TM predicts that BiZrHf (I4/mmm) has a ΔEf of -0.3 eV/atom.
r²SCAN gives Y4Pt3Pd (P4/mmm) an average DOS within approximately ±0.2 eV of the Fermi level of 0.532 states/eV per atom.
r²SCAN predicts that Ba₄H₄At₃I (I4mm) has a volume per atom of 31 Å^3/atom.
HSE06 gives KCs₂I₃ (P3̄m1) a calculated smallest direct gap of 4.799 eV.
rVV10 gives Y₄Sb₂S₃ (P3̄m1) (on the lattice of Bi4Sb2S3) (remark: without LO-TO splitting) a highest optical phonon frequency at Γ of 234 1/cm.
r²SCAN predicts that LuInRb₂S₄ (P2/m) (on the lattice of Rb2InScS4) has an average nearest-neighbor distance of 2.807 Å and a mean distance between the lutetium site and the 6 closest atoms of 2.686 Å.
vdW-DF-C09 predicts that RbLi₂PSe₄ (I4̄2m) has a directionally averaged hole effective mass (harmonic mean) of 1.485 m0.
vdW-DF2 predicts that AlB₅N₆ (P3m1) (at 5 GPa) has a calculated VBM–CBM gap of 3.9 eV.
optB88-vdW gives B11 AgTi (+2.4% uniaxial strain along [110]) a min. optical phonon freq. at Γ (imag. as negative) of 84.52 1/cm.
MS1 predicts that LiLaOSe (P4/nmm) has a ΔEf of -2.6 eV/atom.
PBEsol gives Sr2AgGa (P4/mmm) a Voigt–Reuss–Hill shear modulus of 18.34 GPa, a Young's modulus E in the Hill approximation of 46.49 GPa, a C11 of 50.73 GPa, a C12 of 21.78 GPa, a C13 of 26.94 GPa and a C33 of 46.97 GPa.
r²SCAN gives SrYZn2Ga2 (P-3m1) a resistivity ρ at 300 K of 32 μΩ cm.
PBEsol gives antiperovskite Co₄N (+2.4% biaxial strain in the (001) plane) a volume per atom of 10 Å^3/atom.
PET-MAD-S 1.6 (machine-learned potential) predicts that RbCsGe₂F₆ (Pm) (on the lattice of CsKGe2F6) (remark: without LO-TO splitting) has a highest optical phonon frequency at Γ of 569 1/cm.
PET-OMat-S (machine-learned potential) predicts that Y6TeS12 (R-3) has a bulk modulus B of 61 GPa.
PBEsol gives GaIn₃TeSeS₂ (Pm) (remark: doubtful: it relaxed to a cell whose proportions differ from the given one's by over 8%) a CBM effective mass of 0.32 m0.